(110) B3 magnesium oxide surface, slab thickness = 6.4 Å; rigid-ion Morse (force field); specific surface energy: 1.28 J m⁻² [expt.: MgO (Fm-3m): mean surface energy = 1.2 J/m² (approximate experimental value)]
CrTaN$_{2}$ (chromium tantalum nitride) in Cm, (010) surface, slab thickness = 6.2 Å; PBEsol (remark: not the ground state); specific surface energy: 1.48 J m⁻²